r2SCAN+rVV10 gives Sr$_{3}$ScBi$_{3}$ in C2/m, no. 12 a Bader volume averaged over Sr sites of 23.7 Å3, a Bader volume averaged over Sc sites of 14.1 Å3 and a Bader volume averaged over Bi sites of 61.9 Å3.

r2SCAN+rVV10 gives Fr$_{2}$CuTaS$_{4}$ in Fddd, no. 70 a Bader volume averaged over Fr sites of 42.5 Å3, a Bader volume averaged over Cu sites of 13.8 Å3, a Bader volume averaged over Ta sites of 14.3 Å3 and a Bader volume averaged over S sites of 33.7 Å3.

r2SCAN predicts that Sc$_{2}$Ag$_{12}$Al$_{7}$ in P$\bar{3}$, no. 147 has a Bader volume averaged over Sc sites of 12.1 Å3, a Bader volume averaged over Ag sites of 20.3 Å3 and a Bader volume averaged over Al sites of 13.3 Å3.

r2SCAN gives NiPd5 in R32 a Bader volume averaged over Ni sites of 11.4 Å3 and a Bader volume averaged over Pd sites of 15.1 Å3.

r2SCAN+rVV10 predicts that PBr$_{5}$ in Pbcm, no. 57 has a Bader volume averaged over P sites of 13.3 Å3 and a Bader volume averaged over Br sites of 36.3 Å3.

r2SCAN gives Mg$_{3}$Pt$_{2}$ in C2/m, no. 12 a Bader volume averaged over Mg sites of 5.6 Å3 and a Bader volume averaged over Pt sites of 32.1 Å3.

r2SCAN+U predicts that RbNa$_{2}$Np$_{2}$O$_{7}$ in P$\bar{1}$, no. 2 has a Bader volume averaged over Rb sites of 22.3 Å3, a Bader volume averaged over Na sites of 8.3 Å3, a Bader volume averaged over Np sites of 14.9 Å3 and a Bader volume averaged over O sites of 16.3 Å3.

r2SCAN+rVV10 predicts that CsAg$_{2}$Sc$_{3}$Te$_{6}$ in C2/m, no. 12 has a Bader volume averaged over Cs sites of 41.6 Å3, a Bader volume averaged over Ag sites of 21.9 Å3, a Bader volume averaged over Sc sites of 11.7 Å3 and a Bader volume averaged over Te sites of 42.0 Å3.

r2SCAN gives Ho$_{5}$Ir$_{2}$ in C2/c, no. 15 a Bader volume averaged over Ho sites of 21.1 Å3 and a Bader volume averaged over Ir sites of 36.2 Å3.

r2SCAN predicts that Ti$_{5}$Ru in P6$_{3}$/mmc, no. 194 has a Bader volume averaged over Ti sites of 14.7 Å3 and a Bader volume averaged over Ru sites of 27.0 Å3.

r2SCAN predicts that MgVPd$_{2}$ in P4/mmm, no. 123 has a Bader volume averaged over Mg sites of 5.6 Å3, a Bader volume averaged over V sites of 11.1 Å3 and a Bader volume averaged over Pd sites of 22.0 Å3.

r2SCAN+rVV10 gives KYI$_{4}$ in C2/m, no. 12 a Bader volume averaged over K sites of 23.0 Å3, a Bader volume averaged over Y sites of 16.1 Å3 and a Bader volume averaged over I sites of 53.5 Å3.

r2SCAN+U gives YCoF$_{6}$ in C2, no. 5 a Bader volume averaged over Y sites of 12.6 Å3, a Bader volume averaged over Co sites of 7.1 Å3 and a Bader volume averaged over F sites of 15.1 Å3.

r2SCAN predicts that La2CuSi2 in C2/m has a Bader volume averaged over La sites of 23.8 Å3, a Bader volume averaged over Cu sites of 18.3 Å3 and a Bader volume averaged over Si sites of 24.6 Å3.

r2SCAN+rVV10 gives ZrF4·3H2O in P21/c a Bader volume averaged over Zr sites of 9.3 Å3, a Bader volume averaged over O sites of 17.1 Å3, a Bader volume averaged over H sites of 1.7 Å3 and a Bader volume averaged over F sites of 14.2 Å3.

r2SCAN predicts that TmIn in Pm$\bar{3}$m, no. 221 has a Bader volume averaged over Tm sites of 18.7 Å3 and a Bader volume averaged over In sites of 31.7 Å3.

r2SCAN+rVV10 gives ZrBi$_{4}$ in I$\bar{4}$2m, no. 121 a Bader volume averaged over Zr sites of 16.6 Å3 and a Bader volume averaged over Bi sites of 33.5 Å3.

r2SCAN predicts that YRhIrGe2 in P4/nmm has a Bader volume averaged over Y sites of 15.2 Å3, a Bader volume averaged over Rh sites of 20.7 Å3, a Bader volume averaged over Ir sites of 21.1 Å3 and a Bader volume averaged over Ge sites of 15.4 Å3.

r2SCAN+rVV10 predicts that telluronevskite (Bi$_{3}$TeSe$_{2}$) in P$\bar{3}$m1, no. 164 has a Bader volume averaged over Bi sites of 28.7 Å3, a Bader volume averaged over Te sites of 40.9 Å3 and a Bader volume averaged over Se sites of 31.4 Å3.

r2SCAN predicts that BaLaCuS3 in Pnma has a Bader volume averaged over Ba sites of 25.4 Å3, a Bader volume averaged over La sites of 21.1 Å3, a Bader volume averaged over Cu sites of 13.6 Å3 and a Bader volume averaged over S sites of 27.5 Å3.

r2SCAN predicts that YRuAl$_{4}$ in Pmma, no. 51 has a Bader volume averaged over Y sites of 16.5 Å3, a Bader volume averaged over Ru sites of 37.4 Å3 and a Bader volume averaged over Al sites of 13.6 Å3.

r2SCAN+rVV10 predicts that Ni5AsSe2 in I4/mmm has a Bader volume averaged over Ni sites of 10.8 Å3, a Bader volume averaged over As sites of 14.0 Å3 and a Bader volume averaged over Se sites of 23.6 Å3.

r2SCAN gives Ac3MgAlS7 in P63 a Bader volume averaged over Mg sites of 5.5 Å3, a Bader volume averaged over Al sites of 5.0 Å3, a Bader volume averaged over Ac sites of 24.4 Å3 and a Bader volume averaged over S sites of 30.8 Å3.

r2SCAN predicts that LaAu$_{6}$Al in P4/mmm, no. 123 has a Bader volume averaged over La sites of 22.0 Å3, a Bader volume averaged over Au sites of 23.0 Å3 and a Bader volume averaged over Al sites of 5.5 Å3.